Calculated properties

r2SCAN meta-GGA gives ordered Ni₄In₁.₅Ga₀.₅N in P2₁/m a magnetization M of 0.00 μB per atom.
r2SCAN+rVV10 gives ordered RbIn₃W₀.₅Mo₁₁.₅Se₅S₇ in Pm a magnetization M of 0.00 μB per atom.
r2SCAN meta-GGA predicts that CaCu₂Ga₂ intermetallic in I4/mmm has a magnetization M of 0.00 μB per atom.
r2SCAN+rVV10 predicts that KBaCrO₃I in P4/nmm has a magnetization M of 0.00 μB per atom.
r2SCAN meta-GGA gives LiLaO(O₂) in P2₁/c a magnetization M of 0.00 μB per atom.
HSEsol gives Ag₈In₈AsTe₇S₇At in P1 a magnetization M of 0.00 μB per atom.
r2SCAN meta-GGA gives Ta3AlSi5 in C2 a magnetization M of 0.00 μB per atom.
HSE06+D3 predicts that ordered Mg₀.₈Cd₀.₂Te in I4/m has a magnetization M of 0.00 μB per atom.
r2SCAN+rVV10 gives Be₂PoTe in Pmc2₁ a magnetization M of 0.00 μB per atom.
r2SCAN meta-GGA predicts that AlSi₂As in I4̄2d has a magnetization M of 0.00 μB per atom.
r2SCAN meta-GGA predicts that ThPdSn intermetallic in Pnma (remark: the magnetic order is undecided) has a magnetization M of 0.06 μB per atom.
HSE06 hybrid DFT predicts that ordered K₀.₇₅Li₀.₂₅Si in P2₁3 has a magnetization M of 0.00 μB per atom.
r2SCAN meta-GGA predicts that Ce₆MgN₈ (cerium magnesium nitride) in Fm3̄m has a magnetization M of 0.00 μB per atom.
r2SCAN+rVV10 predicts that ZrTiIn₂Si₃Te in Cmcm has a magnetization M of 0.00 μB per atom.
r2SCAN+rVV10 gives ordered Sn₀.₂₅Ge₀.₂₅Si₀.₅ in I4̄2d a magnetization M of 0.00 μB per atom.
r2SCAN+rVV10 gives Ba3Ge2Si2Te in I-42m a magnetization M of 0.00 μB per atom.
r2SCAN meta-GGA predicts that Y₂₃AgAl₈O₄₈ (yttrium silver aluminum oxide) in Pm has a magnetization M of 0.00 μB per atom.
HSE06 hybrid DFT gives In3AlO6 in Ia-3 a magnetization M of 0.00 μB per atom.
r2SCAN meta-GGA predicts that Sr₃La₈Al₁₆Th₅O₄₈ in I4̄2m has a magnetization M of 0.00 μB per atom.
r2SCAN+U predicts that NiGe(OH)₆ in P1̄ (remark: the magnetic order is undecided) has a magnetization M of 0.00 μB per atom.
r2SCAN meta-GGA predicts that theta-copper dialuminide in I4/mcm has a magnetization M of 0.00 μB per atom.
r2SCAN+rVV10 gives LiCaTeI in P3̄m1 a magnetization M of 0.00 μB per atom.
r2SCAN meta-GGA gives MoMn₇Sb₄ (molybdenum manganese antimonide) in P4mm (remark: the magnetic order is undecided) a magnetization M of 0.06 μB per atom.
r2SCAN meta-GGA predicts that HfPd₅Tl₂ intermetallic in I4/mmm has a magnetization M of 0.00 μB per atom.